Computed values

crystal & system & functional & remark & result \\
\hline
gas-phase conversion of SiHCl$_3$ to SiHCl$_2$SiHCl$_2$ via silylation by SiH$_2$Cl$_2$ with release of HCl & - & ωB97X-D3(BJ) & - & first reactant's reacting Si–Cl bond length 2.03 Å; Si–Cl Mayer bond order in the first reactant (reacting bond) 1.22; net charge on the Si atom in reactant 1 by Hirshfeld partitioning 0.35 e; second reactant's reacting H–Si bond length 1.47 Å; second-reactant Mayer bond order for the H–Si bond that undergoes reaction 0.94 \\
entrance-channel complex of the gas-phase MoCl$_5$ + SiH(NH$_2$)$_3$ → MoHCl$_4$ + SiCl(NH$_2$)$_3$ reaction & doublet; second reactant: a molecular model of a hydride on nitride; surface modeled: silicon nitride & ωB97X-D3(BJ) & - & r(Si–Cl) for the bond made in the reaction 3.23 Å; Mayer bond order (MBO) of the Si–Cl bond created during the reaction 0.06 \\
transition state of the gas-phase reaction SiCl(CH3)3 + Si(OH)3(Si(OH)3) → Si(CH3)3(Si(OH)3) + SiCl(OH)3 & singlet path; second reactant: a molecular model of an oxygen vacancy, which is an Si-Si bond; surface modeled: silica & ωB97X-D3(BJ) & another of the model's groups binds in the highest saddle, which may lie too low & d(Si–Cl) of the breaking bond 3.15 Å; bond order (Mayer) of the Si–Cl bond undergoing cleavage 0.14; breaking-bond distance r(Si–Si) 2.50 Å; Si-Si Mayer bond order (breaking bond) 0.52; length of the forming Si–Si bond 2.82 Å; Mayer bond index of the incipient Si–Si bond 0.35 \\
saddle point for the gas-phase SiHCl$_3$ + HN(CH$_3$)$_2$ → SiHCl$_2$N(CH$_3$)$_2$ + HCl protonolysis reaction & on the singlet potential energy surface & ωB97X-D3(BJ) & - & d(Si–Cl) of the breaking bond 3.12 Å; bond order (Mayer) of the Si–Cl bond undergoing cleavage 0.18; d(H–N) of the breaking bond 1.14 Å; bond order (Mayer) of the H–N bond undergoing cleavage 0.61; incipient Si–N bond distance 1.81 Å; MBO(Si···N) for the bond being formed 0.91 \\
gaseous SiCl3(NHtBu) & - & PBE0-D3(BJ) & - & Si-L bond length (L bound through Cl) 2.047 Å; Si-L bond length (L bound through N) 1.680 Å; IAO atomic charge at the Si center 1.23 e; Q$_{Bader}$ of the central Si 3.02 e \\
gas-phase reaction SiHCl$_3$ + CH$_3$CH(CH$_3$)OH → SiHCl$_2$OCH(CH$_3$)$_2$ + HCl & - & ωB97X-D3(BJ) & - & first reactant's reacting Si–Cl bond length 2.03 Å; Si–Cl Mayer bond order in the first reactant (reacting bond) 1.22; net charge on the Si atom in reactant 1 by Hirshfeld partitioning 0.35 e; second reactant's reacting H–O bond length 0.96 Å; second-reactant Mayer bond order for the H–O bond that undergoes reaction 0.98 \\
gaseous SiCl3(NCO) & - & PBE0-D3(BJ) & - & Si-L bond length (L bound through Cl) 2.024 Å; Si-L bond length (L bound through N) 1.680 Å; IAO atomic charge at the Si center 1.27 e; Q$_{Bader}$ of the central Si 3.05 e \\
gas-phase ligand-exchange reaction GeCl$_4$ + Si$_2$H$_6$ → GeHCl$_3$ + SiH$_3$SiH$_2$Cl & - & ωB97X-D3(BJ) & - & Si-Cl distance (new bond, second product) 2.06 Å; Mayer bond order (MBO) of the newly formed Si–Cl bond in the second product 1.11; Hirshfeld net atomic charge on the silicon atom at the site of reaction in the second product 0.25 e \\
gaseous SiClBrI⁺ & singlet, cation of: bromochloroiodosilyl radical & ωB97X-D3(BJ) & - & d(Si–Cl) 1.958 Å; d(Si–Br) 2.105 Å; d(Si–I) 2.298 Å; Br–Si–Cl angle 118 degrees; Br–Si–I angle 122 degrees; Cl–Si–I angle 120 degrees \\
second transition state in the aqueous cleavage of the Si-Cl bond of SiH3-Cl by water (helped by HF) & 3 further explicit waters, etchant at 1 mol/L, associative path; at this point: Si-Cl breaks and 4 H transfers & B3LYP-D4/C-PCM & - & internuclear distance of the scissile Si–Cl bond to the leaving group 2.703 Å; unsigned wavenumber of the imaginary mode 417 cm⁻¹ \\
intermediate in the aqueous cleavage of the Si-Cl bond of Si(SiH3)3-Cl (a cluster model of silicon after a halogen's etch) by F⁻ & 2 further explicit waters, etchant at 1 mol/L, associative path; at this point: adduct & B3LYP-D4/C-PCM & - & internuclear distance of the scissile Si–Cl bond to the leaving group 2.728 Å; new Si–F bond length 1.726 Å; angle between the newly bound group and the leaving group at the reaction center 179 degrees \\
transition state for gas-phase ligand exchange between SiCl$_4$ and SiH$_2$I$_2$ to give SiCl$_3$I and SiH$_2$ClI & on the singlet potential energy surface & ωB97X-D3(BJ) & - & d(Si–Cl) of the breaking bond 2.58 Å; bond order (Mayer) of the Si–Cl bond undergoing cleavage 0.46; d(Si–I) of the breaking bond 2.54 Å; bond order (Mayer) of the Si–I bond undergoing cleavage 0.82; incipient Si–I bond distance 2.51 Å; MBO(Si···I) for the bond being formed 0.90 \\
the transition state of the gas-phase protolysis SiH2Cl2 + H2O2 → SiH2ClOOH + HCl & singlet path & ωB97X-D3(BJ) & - & d(Si–Cl) of the breaking bond 2.55 Å; bond order (Mayer) of the Si–Cl bond undergoing cleavage 0.52; d(H–O) of the breaking bond 1.12 Å; bond order (Mayer) of the H–O bond undergoing cleavage 0.57; incipient Si–O bond distance 1.81 Å; MBO(Si···O) for the bond being formed 0.81 \\
product adduct in the gas-phase ligand-exchange reaction of SnCl$_2$ with Si$_2$H$_6$ to give SnHCl and SiH$_3$SiH$_2$Cl & total electron spin 0 & ωB97X-D3(BJ) & - & r(Si–Cl) for the bond made in the reaction 2.12 Å; Mayer bond order (MBO) of the Si–Cl bond created during the reaction 0.92 \\
gaseous SiCl⁺ & singlet, cation of: chlorosilylidyne radical & ωB97X-D3(BJ) & - & d(Si–Cl) 1.948 Å \\
transition state for gas-phase ligand exchange between SnCl$_4$ and SiH$_2$I$_2$ to give SnCl$_3$I and SiH$_2$ClI & on the singlet potential energy surface & ωB97X-D3(BJ) & - & incipient Si–Cl bond distance 2.29 Å; MBO(Si···Cl) for the bond being formed 0.72 \\
transition state for gas-phase ligand exchange between CrO$_2$Cl$_2$ and Si$_2$H$_6$ to give CrH(O)$_2$Cl and SiH$_3$SiH$_2$Cl & on the singlet potential energy surface & ωB97X-D3(BJ) & - & incipient Si–Cl bond distance 2.35 Å; MBO(Si···Cl) for the bond being formed 0.60 \\
transition state of the gas-phase reaction HfCpCl3 + Si(NH2)(OSiH3)3 → Hf(NH2)CpCl2 + SiCl(OSiH3)3 & singlet path; second reactant: a molecular model of an amino group on oxide; surface modeled: silicon oxynitride & ωB97X-D3(BJ) & another of the model's groups binds in the highest saddle, which may lie too low & incipient Si–Cl bond distance 2.22 Å; MBO(Si···Cl) for the bond being formed 0.77 \\
transition state for gas-phase ligand exchange between ZrCl$_4$ and SiH(CH$_3$)$_3$ to give ZrHCl$_3$ and SiCl(CH$_3$)$_3$ & on the singlet potential energy surface & ωB97X-D3(BJ) & - & incipient Si–Cl bond distance 2.39 Å; MBO(Si···Cl) for the bond being formed 0.58 \\
entrance-channel complex of the gas-phase HfCl$_4$ + SiH(OSiH$_3$)$_3$ → HfHCl$_3$ + SiCl(OSiH$_3$)$_3$ reaction & singlet; second reactant: a molecular model of a hydride; surface modeled: silica & ωB97X-D3(BJ) & - & r(Si–Cl) for the bond made in the reaction 3.42 Å; Mayer bond order (MBO) of the Si–Cl bond created during the reaction 0.04 \\
gas-phase transition state leading from RhCl(CO)$_2$ and SiH$_2$Cl$_2$ to the oxidative-addition product Rh(SiH$_2$Cl)Cl$_2$(CO)$_2$ & on the singlet potential energy surface & ωB97X-D3(BJ) & - & d(Si–Cl) of the breaking bond 2.26 Å; bond order (Mayer) of the Si–Cl bond undergoing cleavage 0.73; incipient Rh–Si bond distance 2.57 Å; MBO(Rh···Si) for the bond being formed 0.41; incipient Rh–Cl bond distance 2.35 Å; MBO(Rh···Cl) for the bond being formed 0.55 \\
the transition state of the gas-phase reaction WCl5 + Si(OCH3)(OSiH3)3 → W(CH3O)Cl4 + SiCl(OSiH3)3 & doublet path; second reactant: a molecular model of a methoxy group; surface modeled: silica & ωB97X-D3(BJ) & - & incipient Si–Cl bond distance 2.35 Å; MBO(Si···Cl) for the bond being formed 0.60 \\
the transition state of the gas-phase silylation ScCl3 + Si2H6 → Sc(SiH3)Cl2 + SiH3Cl & singlet path & ωB97X-D3(BJ) & - & incipient Si–Cl bond distance 2.25 Å; MBO(Si···Cl) for the bond being formed 0.72 \\
transition state for gas-phase ligand exchange between SiHCl$_3$ and SiH$_2$I$_2$ to give SiHCl$_2$I and SiH$_2$ClI & on the singlet potential energy surface & ωB97X-D3(BJ) & - & incipient Si–Cl bond distance 2.42 Å; MBO(Si···Cl) for the bond being formed 0.59 \\
product adduct in the gas-phase ligand-exchange reaction of SiHCl$_3$ with AlH(CH$_3$)$_2$ to give SiH$_2$Cl$_2$ and Al(CH$_3$)$_2$Cl & total electron spin 0 & ωB97X-D3(BJ) & - & r(Si–Cl) of the scissile bond 3.20 Å; Mayer bond order of the Si–Cl bond broken in the reaction 0.10; r(Al–H) of the scissile bond 3.44 Å; Mayer bond order of the Al–H bond broken in the reaction 0.00; r(Si–H) for the bond made in the reaction 1.47 Å; Mayer bond order (MBO) of the Si–H bond created during the reaction 0.95 \\
association complex formed by WOCl$_4$ and SiH(CH$_3$)$_3$ in the gas phase before they exchange ligands to yield WH(O)Cl$_3$ and SiCl(CH$_3$)$_3$ & total electron spin 0 & ωB97X-D3(BJ) & - & r(Si–Cl) for the bond made in the reaction 3.58 Å; Mayer bond order (MBO) of the Si–Cl bond created during the reaction 0.00 \\
activated complex of the gas-phase reaction in which Si$_2$Cl$_6$ silylates SiHCl$_3$ to yield SiHCl$_2$SiCl$_3$ and SiCl$_4$ & on the singlet potential energy surface & ωB97X-D3(BJ) & - & d(Si–Cl) of the breaking bond 2.20 Å; bond order (Mayer) of the Si–Cl bond undergoing cleavage 0.74; breaking-bond distance r(Si–Si) 2.97 Å; Si-Si Mayer bond order (breaking bond) 0.35; length of the forming Si–Si bond 2.76 Å; Mayer bond index of the incipient Si–Si bond 0.48 \\